Computed values

Q: What does r2SCAN on r2SCAN+rVV10 geometries give for the reaction Ge-Ge + H2 → Ge-H + H-Ge of one molecule with one Ge-Ge bond in GeSe in non-crystalline form (reaction at the bond whose TS lies lowest of those examined) (remark: barely checked against measurements; a learned potential made the glass; probably about 0.2 eV too low, to judge by coupled cluster on molecules)?
A: The transition-state energy above the molecule's lowest state beside the bond is 0.41 eV.

Task: estimate the ωB97M-V//r2SCAN+rVV10 with a CCSD(T) cluster correction result for the reaction O-Cu(acac)* + H2O → O-Cu(OH)* + Hacac (co-reactant's ligand exchange; following O-H* + Cu(acac)2 → O-Cu(acac)* + Hacac; the grafted Cu is bonded to one O of the surface) on low-cristobalite SiO$_2$(101) with 4.9 single silanol groups per square nanometre (1.63 nm² supercell) (remark: r2SCAN+rVV10 missed its lab check on barriers; a higher saddle may lie on the way; the saddle may be that of another motion).
Answer: activation energy from the adsorbed state 1.27 eV, E$_{TS}$ relative to separated reactants 0.27 eV and reverse activation barrier measured from the adsorbed final state 0.06 eV

Q: What does HSE06-D3(BJ)//r2SCAN+rVV10 with a CCSD(T) cluster correction give for the etch step (*Ge)2(*GeH)Ge(OH) + HBr(g) → (*Ge)2(*GeH)GeBr + H2O(g) (HBr replacing OH) on Ge(100)-2×1 with each dimer capped by one OH and one H and all OH aligned along one side of the row (at the Ge (initially O 1.80 Å, Ge 2.44/2.45/2.52 Å) where the 1.80 Å bond breaks, 1.28 nm² cell area) (remark: r2SCAN+rVV10 missed its lab check on barriers; a higher saddle may lie on the way; a proton is already shared or passed in the adsorbed state; the saddle covers only a later part of the step)?
A: The activation energy from the adsorbed state is 0.25 eV.

Task: estimate the rev-vdW-DF2//r2SCAN+rVV10 result for the etch step *Zr + *OH + HF(g) + NH3(g) → *Zr-F + H2O(g) + NH3(g) (HF turning OH into H2O, with NH3 as the proton's relay) on hydroxylated monoclinic ZrO$_2$($\bar{1}$11) slab with 2.3 terminal OH, 2.3 bridging OH and 2.3 H$_2$O per nm² of surface (cell area 1.33 nm²) (remark: not checked against measurements; a higher saddle may lie on the way; the saddle covers only a later part of the step).
Answer: activation energy from the adsorbed state 0.10 eV and TS energy relative to isolated reactants -1.91 eV

Task: estimate the rev-vdW-DF2//r2SCAN+rVV10 result for the reaction C5H5* → C5H4* + H* (ligand's decomposition on a metal; following CpH → C5H5* + H) on pristine Cu(111) surface (0.88 nm² supercell).
Answer: forward activation energy 1.87 eV and reverse barrier 0.71 eV

Task: estimate the RPBE//r2SCAN+rVV10 result for the etch step *HfF4 + *O + HF(g) + HF(g) → *HfF4-F + *O-H + HF(g) (HF splitting its H-F bond over HfF4 and O, with a second HF as the proton's relay) on fluorinated monoclinic HfO2(-111), with 18.3 F per nm² (at a site where one Hf atom starts bonded to O at 1.96, O at 1.98, O at 2.22, F at 2.01, F at 2.05, F at 2.14, F at 2.34 Å, 1.31 nm² cell) (remark: not checked against measurements; the surface is metastable, as it has a lower form).
Answer: activation energy from the adsorbed state 1.54 eV and transition state energy with respect to the separated reactants 1.35 eV

Q: What does rev-vdW-DF2//r2SCAN+rVV10 give for the reaction N-H* + Ni(iPr-amd)2 → N-Ni(iPr-amd)* + HiPr-amd (first ligand exchange; iPr-amd = N,N'-diisopropylacetamidinato) on β-Si$_3$N$_4$(0001) surface with 6.0 NH$_2$/nm² and 6.0 NH/nm² (1.50 nm² supercell) (remark: r2SCAN+rVV10 missed its lab check on barriers; a higher saddle may lie on the way; a spin crossing wasn't calculated)?
A: The activation energy from the adsorbed state is 1.46 eV, the E$_{TS}$ relative to separated reactants is -0.02 eV and the reverse activation barrier measured from the adsorbed final state is 0.11 eV.

Q: What does rev-vdW-DF2//r2SCAN+rVV10 give for the reaction O-H* + AlMe3 → O-AlMe2* + CH4 (first ligand exchange) on chlorinated α-Al$_2$O$_3$(0001) with 5.1 terminal Cl and 5.1 bridging OH per nm² (cell area 1.37 nm²) (remark: r2SCAN+rVV10 missed its lab check on barriers)?
A: The activation energy from the adsorbed state is 1.23 eV, the TS energy relative to isolated reactants is 0.75 eV, the E(TS) − E(adsorbed products) is 2.68 eV and the overall energy barrier including desorption (largest rise from any state to a subsequent one) is 1.23 eV.

Task: estimate the rev-vdW-DF2//r2SCAN+rVV10 result for the reaction SiH3(NiPr2) → SiH3* + NiPr2* (dissociative adsorption) on clean TiN(100) (1.16 nm² supercell) (remark: r2SCAN+rVV10 missed its lab check on barriers; its electronic state is in doubt).
Answer: activation energy from the adsorbed state 1.27 eV, E$_{TS}$ relative to separated reactants -0.07 eV, reverse barrier 0.01 eV and max(E$_j$ − E$_i$) over all states i and later states j of the reaction path 1.27 eV

Q: What does r2SCAN+rVV10 give for the reaction H2O(g) → OH* + H* (dissociative adsorption; OH goes to the In atom and H to the As atom) at two bonded surface atoms (bare In and bare As) on clean InAs(110) (1.57 nm² cell) (remark: this method missed its lab check on barriers)?
A: The activation energy from the adsorbed state is 1.59 eV, the E$_{TS}$ relative to separated reactants is 0.71 eV and the reverse barrier is 0.51 eV.

Task: estimate the r2SCAN+rVV10 result for the reaction H2(g) + CH3* → H* + CH4(g) (exchange with a surface group; the molecule's H atom bonds to the surface group's C atom, and the rest of the molecule stays on the surface) at a surface Ga atom on otherwise bare GaSb(110) (Sb-H at a neighbouring site, 1.58 nm² periodic surface cell) (remark: not checked against measurements).
Answer: activation energy from the adsorbed state 1.46 eV, E$_{TS}$ relative to separated reactants 1.38 eV, reverse activation barrier measured from the adsorbed final state 1.66 eV and overall energy barrier including desorption (largest rise from any state to a later one) 1.46 eV

Q: What does rev-vdW-DF2//r2SCAN+rVV10 give for the ligand transfer O* + SOBr2 → O-SOBr* + Br*, which hands Br to a top Mg atom (originally bonded to 5 O) on clean MgO(100) (1.41 nm² supercell) (remark: not checked against measurements; the ligand ends on another atom)?
A: The activation energy from the adsorbed state is 0.62 eV, the transition state energy with respect to the separated reactants is -0.53 eV and the reverse barrier (from the adsorbed state) is 0.93 eV.